Simulation summary

| Formula | Space group | Case | Method | Remark | Result |
|---|---|---|---|---|---|
| barium copper nitride (BaCuN) | No. 131 | neutral barium vacancy (V_Ba), 24-atom cell | DFT (PBEsol) | - | electronic density of states near the Fermi level (within about 0.4 eV) 0.448 states/eV per atom |
| manganese germanide (Mn3Ge) | No. 139 | neutral antisite manganese on the germanium sublattice (Mn_Ge), 32-atom cell | DFT (PBEsol) | - | electronic density of states near the Fermi level (within about 0.4 eV) 0.807 states/eV per atom; spin polarization P close to the Fermi level -25.92 %; total magnetization of the cell 8.035 μB; maximum site-projected spin moment 2.646 μB |
| Ta8Co intermetallic | No. 139 | - | DFT (PBEsol) | - | electronic density of states near the Fermi level (within about 0.4 eV) 0.969 states/eV per atom |
| AlN2SiTi4 | No. 187 | neutral antisite nitrogen on the silicon sublattice (N_Si), 32-atom cell | MVS | - | electronic density of states near the Fermi level (within about 0.4 eV) 0.413 states/eV per atom |
| Ta2W3Mo2 intermetallic | No. 12 | - | DFT (PBEsol) | - | electronic density of states near the Fermi level (within about 0.4 eV) 0.481 states/eV per atom |
| V3Ir5 intermetallic | No. 38 | - | HISS | - | electronic density of states near the Fermi level (within about 0.4 eV) 0.470 states/eV per atom |
| LaYCo2 intermetallic | No. 38 | neutral antisite cobalt on the yttrium sublattice (Co_Y), 28-atom cell | DFT (PBEsol) | - | electronic density of states near the Fermi level (within about 0.4 eV) 1.192 states/eV per atom; spin polarization P close to the Fermi level -21.51 %; total magnetization of the cell 4.167 μB; maximum site-projected spin moment 1.630 μB |
| URuAl intermetallic | No. 189 | neutral aluminum self-interstitial (Al_i), 27-atom cell | r2SCAN meta-GGA | - | electronic density of states near the Fermi level (within about 0.4 eV) 1.033 states/eV per atom; spin polarization P close to the Fermi level 32.81 %; total magnetization of the cell 14.77 μB; maximum site-projected spin moment 2.147 μB |
| titanium tin platinum selenide (TiSnPt2Se8) | No. 156 | neutral antisite tin on the platinum sublattice (Sn_Pt) (site 1 of 2), 36-atom cell | r2SCAN meta-GGA | - | electronic density of states near the Fermi level (within about 0.4 eV) 0.180 states/eV per atom |
| magnesium lanthanum silicide (Mg6La2Si3) | No. 157 | neutral magnesium vacancy (V_Mg) (7-fold site), 66-atom cell | HSE12 | doubtful | electronic density of states near the Fermi level (within about 0.4 eV) 0.216 states/eV per atom |
| CFe6Si2 | No. 189 | arsenic substitutional on silicon (As_Si), 1 in 6 | HSE12s | doubtful: the cells may differ in a second way, such as a distortion that only some of them made, so their differences needn't come from the stated change | electronic density of states near the Fermi level (within about 0.4 eV) 0.278 states/eV per atom; spin polarization P close to the Fermi level -9.06 % |
| Sr2MgAu3Al4 intermetallic | No. 115 | neutral antisite gold on the aluminum sublattice (Au_Al) (site 2 of 3), 30-atom cell | r2SCAN meta-GGA | - | electronic density of states near the Fermi level (within about 0.4 eV) 0.468 states/eV per atom |
| HfRhNiSn | F-43m | neutral Ni-on-Sn antisite, 32-atom cell | r2SCAN meta-GGA | - | electronic density of states near the Fermi level (within about 0.4 eV) 0.690 states/eV per atom |
| CHfNZr | No. 156 | - | OFR2 | - | electronic density of states near the Fermi level (within about 0.4 eV) 0.254 states/eV per atom |
| AgAl intermetallic | No. 176 | - | HSE06 hybrid DFT | doubtful | electronic density of states near the Fermi level (within about 0.4 eV) 0.150 states/eV per atom |
| YCu6Ga6 | C2/m | - | HSE06 hybrid DFT | - | electronic density of states near the Fermi level (within about 0.4 eV) 0.202 states/eV per atom |